DFT results

Calculations on the reaction Si-H* + GeBr4 → Si-GeBr3* + HBr (ligand exchange on a hydrogen-ended surface) on 2×1-reconstructed Si(100) surface with each dimer atom capped by a single hydrogen atom (1.18 nm² supercell) with r2SCAN+rVV10 yield a new Ge-Si bond length in the product of 2.39 angstrom.